Simulation summary

We ran r2SCAN meta-GGA on melt-quenched amorphous Al<sub>0.57</sub>Hf<sub>0.15</sub>Ti<sub>0.15</sub>Si<sub>0.13</sub>O<sub>1.715</sub> (remark: a learned potential made the glass) and found that its low-frequency dielectric constant is 11.1.

When a-Co<sub>0.77</sub>B<sub>0.23</sub> is calculated with r2SCAN meta-GGA (remark: a learned potential made the glass), the density is 8.304 g cm⁻³, the average coordination number is 12.1, the mean nearest-neighbour bond distance is 2.383 Å and the formation energy is 0.0210 eV per atom.

We ran r2SCAN+rVV10 on amorphous In69Si16W9Mg6 oxide (remark: a learned potential made the glass) and found that its density is 6.097 g cm⁻³, its Young's modulus is 96.3 GPa, its average cation coordination is 5.34, its mean nearest-neighbour bond distance is 2.063 Å and its formation energy is -2.10 eV per atom.

We ran r2SCAN with HSE06's shift on melt-quenched amorphous Si-C-N-H (28 at.% C, 15 at.% N and 6 at.% H, balance Si, 2.191 g/cc) (remark: a learned potential made the glass; this method failed a lab check: refractive index) and found that its RI at 633 nm is 2.644.

When melt-quenched amorphous AlSiBaO<sub>x</sub>N<sub>y</sub> (Al:Si:Ba = 74:18:8, O:N = 66:34) is calculated with r2SCAN+rVV10 (remark: a learned potential made the glass), the density is 3.276 g cm⁻³, the Young's modulus is 141 GPa, the average cation coordination is 4.46, the mean nearest-neighbour bond distance is 1.950 Å and the formation energy is -2.48 eV per atom.

We ran r2SCAN with HSE06's shift on melt-quenched amorphous SiCaO<sub>x</sub>N<sub>y</sub> (Si:Ca = 93:7, O:N = 82:18) (remark: a learned potential made the glass) and found that its computed Tauc gap is 5.86 eV and its RI at 633 nm is 1.576.

We ran r2SCAN meta-GGA on melt-quenched amorphous Hf<sub>0.53</sub>La<sub>0.27</sub>Zr<sub>0.2</sub>O<sub>1.865</sub> (remark: a learned potential made the glass) and found that its low-frequency dielectric constant is 21.4.

We ran r2SCAN with HSE06's shift on amorphous Hf60Al26La14 oxide (remark: a learned potential made the glass) and found that its computed Tauc gap is 5.74 eV and its RI at 633 nm is 1.995.